Calculated properties

| Crystal | Symmetry | System | Theory | Result |
|---|---|---|---|---|
| AlGa$_2$As$_3$ | Imm2 | - | SevenNet-0 (machine-learned potential) | V/N 23.7 Å3/atom |
| Ru$_2$NbTi | Fm$\bar{3}$m | point defect Ti$_{\mathrm{Ru}}$[0], 32-atom cell, from the pure elements | PET-MAD-S 1.6 (machine-learned potential) | E$_{form}$ 0.44 eV |